| Compound | Space group | Functional | Result |
|---|---|---|---|
| ZnIn9Bi2 | No. 123 | DFT-r2SCAN | closest In–In contact distance 3.10 Å; shortest Zn–In distance 3.10 Å; shortest In–Bi distance 3.25 Å |
| Y5Ru2Te2 | Cmcm | r2SCAN+rVV10 | closest Ru–Ru contact distance 2.61 Å; shortest Y–Ru distance 2.83 Å; shortest Y–Te distance 3.16 Å |
| LiSr2C3H | No. 127 | DFT-r2SCAN | closest C–C contact distance 1.33 Å; shortest Li–H distance 1.98 Å; shortest Sr–H distance 2.63 Å |
| Tm2Au2In | No. 127 | DFT-r2SCAN | closest Au–Au contact distance 2.87 Å; shortest Tm–Au distance 2.89 Å; shortest Au–In distance 3.08 Å |
| MoO(SO4) | No. 2 | r2SCAN+U | shortest S–O distance 1.46 Å; shortest Mo–O distance 1.81 Å |
| C20H28Cl2CoN8O12 | No. 2 | r2SCAN+rVV10 | shortest O–H distance 0.98 Å; shortest C–H distance 1.08 Å; closest N–N contact distance 1.31 Å; shortest C–N distance 1.34 Å; shortest O–Cl distance 1.44 Å; shortest Co–O distance 2.06 Å |
| TaGa2Al | I4/mmm | DFT-r2SCAN | closest Ga–Ga contact distance 2.69 Å; shortest Ta–Al distance 2.69 Å |
| V5Zn | Cmmm | DFT-r2SCAN | closest V–V contact distance 2.54 Å; shortest V–Zn distance 2.64 Å |
| KAsClF3 | No. 2 | DFT-r2SCAN | shortest As–F distance 1.76 Å; shortest K–F distance 2.74 Å; shortest As–Cl distance 2.84 Å |
| Y3ZnGe2 | Pnma | DFT-r2SCAN | shortest Zn–Ge distance 2.54 Å; shortest Y–Zn distance 2.85 Å; shortest Y–Ge distance 2.93 Å |
| Pt8Zn2Ga | No. 12 | DFT-r2SCAN | shortest Pt–Ga distance 2.61 Å; shortest Pt–Zn distance 2.63 Å |
| SrTmNpO6 | No. 163 | DFT-r2SCAN | shortest Np–O distance 2.01 Å; shortest Tm–O distance 2.21 Å; shortest Sr–O distance 2.56 Å |